| crystal | space group | functional | calculated band gap [eV] |
|---|---|---|---|
| Li2MgCdAs2 | P-4m2 | hybrid DFT (HSE06) | 1.6 |